monoclinic HfO2 (P21/c), C on O's site next to La on Hf's site, on the O site with 3 Hf neighbours at a mean 2.08 Å, net spin 2 μB at charge +1 and 1 μB at charge 0, in a metastable form at charge 0
functional: HISS
remark: it has rearranged away from the named sites; one charge is never the lowest (negative U); such values missed their lab check
lattice relaxation energy in charge state +1, starting from the relaxed structure of charge state 0: 1.36 eV
Huang–Rhys factor S for relaxation in charge state +1 from the geometry of charge state 0: 43
accepting-mode phonon energy ħΩ for charge state +1, along the +1/0 configuration coordinate: 27 meV
lattice relaxation energy in charge state 0, starting from the relaxed structure of charge state +1: 1.16 eV
Huang–Rhys factor S for relaxation in charge state 0 from the geometry of charge state +1: 36
accepting-mode phonon energy ħΩ for charge state 0, along the +1/0 configuration coordinate: 27 meV

alpha-aluminum oxide, Re-for-Al substitution (Re(Al)), μ_tot(q = +4) = 0 μB, μ_tot(q = +3) = 1 μB
functional: r2SCAN
remark: an unsure charge correction; such values missed their lab check
lattice relaxation energy in charge state +4, starting from the relaxed structure of charge state +3: 0.94 eV
Huang–Rhys factor S for relaxation in charge state +4 from the geometry of charge state +3: 12
accepting-mode phonon energy ħΩ for charge state +4, along the +4/+3 configuration coordinate: 63 meV
lattice relaxation energy in charge state +3, starting from the relaxed structure of charge state +4: 0.98 eV
Huang–Rhys factor S for relaxation in charge state +3 from the geometry of charge state +4: 13
accepting-mode phonon energy ħΩ for charge state +3, along the +4/+3 configuration coordinate: 64 meV

silicon-I, S-Zn pair (S(Si)–Zn(Si)), μ_tot(q = +1) = 1 μB, μ_tot(q = 0) = 0 μB
functional: DD-r2SCAN
remark: from an extrapolated curve; such values missed their lab check
lattice relaxation energy in charge state +1, starting from the relaxed structure of charge state 0: 0.09 eV
Huang–Rhys factor S for relaxation in charge state +1 from the geometry of charge state 0: 4.1

monoclinic zirconium dioxide (No. 14), C at an interstitial site (C(i)), total magnetization (μB): 0 for q = 0, 1 for q = -1, metastable minimum for q = 0
functional: HSE06
remark: one charge is never the lowest (negative U); such values missed their lab check
lattice relaxation energy in charge state 0, starting from the relaxed structure of charge state -1: 1.50 eV
Huang–Rhys factor S for relaxation in charge state 0 from the geometry of charge state -1: 41
accepting-mode phonon energy ħΩ for charge state 0, along the 0/-1 configuration coordinate: 33 meV
lattice relaxation energy in charge state -1, starting from the relaxed structure of charge state 0: 1.43 eV
Huang–Rhys factor S for relaxation in charge state -1 from the geometry of charge state 0: 32
accepting-mode phonon energy ħΩ for charge state -1, along the 0/-1 configuration coordinate: 40 meV

bixbyite In2O3 (Ia-3), N on O's site next to a vacancy of In, on the In site with 6 O neighbours at a mean 2.19 Å, net spin 1 μB at charge +1 and 2 μB at charge 0, in a metastable form at charge +1
functional: r2SCAN
remark: one charge is never the lowest (negative U); such values missed their lab check
lattice relaxation energy in charge state +1, starting from the relaxed structure of charge state 0: 0.97 eV
Huang–Rhys factor S for relaxation in charge state +1 from the geometry of charge state 0: 37
accepting-mode phonon energy ħΩ for charge state +1, along the +1/0 configuration coordinate: 22 meV
accepting-mode phonon energy ħΩ for charge state 0, along the +1/0 configuration coordinate: 25 meV

alpha-quartz silicon dioxide, C-vacancy pair (C(Si)–V(O)), total magnetization (μB): 1 for q = +1, 0 for q = 0, metastable minimum for q = +1
functional: HSE06
remark: one charge is never the lowest (negative U); such values missed their lab check
lattice relaxation energy in charge state +1, starting from the relaxed structure of charge state 0: 3.27 eV
lattice relaxation energy in charge state 0, starting from the relaxed structure of charge state +1: 3.11 eV

wurtzite AlN (P63mc), Ca on Al's site next to a vacancy of Al, net spin 1 μB at charge +1 and 0 μB at charge 0
functional: HSE06
remark: the same atoms are lower as another defect; such values missed their lab check
lattice relaxation energy in charge state +1, starting from the relaxed structure of charge state 0: 0.65 eV
Huang–Rhys factor S for relaxation in charge state +1 from the geometry of charge state 0: 11
accepting-mode phonon energy ħΩ for charge state +1, along the +1/0 configuration coordinate: 47 meV
lattice relaxation energy in charge state 0, starting from the relaxed structure of charge state +1: 0.82 eV
Huang–Rhys factor S for relaxation in charge state 0 from the geometry of charge state +1: 14
accepting-mode phonon energy ħΩ for charge state 0, along the +1/0 configuration coordinate: 51 meV

4H-silicon carbide, C-P pair (C(Si)–P(Si)), both on k sites of Si, spin moment 0 μB in charge state +1 and 1 μB in charge state 0
functional: DD-r2SCAN
remark: one charge is never the lowest (negative U); such values missed their lab check
lattice relaxation energy in charge state +1, starting from the relaxed structure of charge state 0: 1.19 eV
Huang–Rhys factor S for relaxation in charge state +1 from the geometry of charge state 0: 17
accepting-mode phonon energy ħΩ for charge state +1, along the +1/0 configuration coordinate: 69 meV
accepting-mode phonon energy ħΩ for charge state 0, along the +1/0 configuration coordinate: 47 meV
emission linewidth at 0 K for hole capture by the 0 charge state: 0.39 eV

C (Fd-3m), Mg on C's site, net spin 2 μB at charge 0 and 1 μB at charge -1
functional: r2SCAN
remark: such values missed their lab check
lattice relaxation energy in charge state 0, starting from the relaxed structure of charge state -1: 0.04 eV
Huang–Rhys factor S for relaxation in charge state 0 from the geometry of charge state -1: 0.48
accepting-mode phonon energy ħΩ for charge state 0, along the 0/-1 configuration coordinate: 77 meV
lattice relaxation energy in charge state -1, starting from the relaxed structure of charge state 0: 0.07 eV
Huang–Rhys factor S for relaxation in charge state -1 from the geometry of charge state 0: 0.86
accepting-mode phonon energy ħΩ for charge state -1, along the 0/-1 configuration coordinate: 82 meV

wurtzite GaN (P63mc), As on N's site next to a vacancy of N, net spin 0 μB at charge +3 and 1 μB at charge +2, in a metastable form at charge +2
functional: HSE06
remark: one charge is never the lowest (negative U); such values missed their lab check
lattice relaxation energy in charge state +3, starting from the relaxed structure of charge state +2: 0.81 eV
Huang–Rhys factor S for relaxation in charge state +3 from the geometry of charge state +2: 38
accepting-mode phonon energy ħΩ for charge state +3, along the +3/+2 configuration coordinate: 18 meV
lattice relaxation energy in charge state +2, starting from the relaxed structure of charge state +3: 0.92 eV
Huang–Rhys factor S for relaxation in charge state +2 from the geometry of charge state +3: 41
accepting-mode phonon energy ħΩ for charge state +2, along the +3/+2 configuration coordinate: 20 meV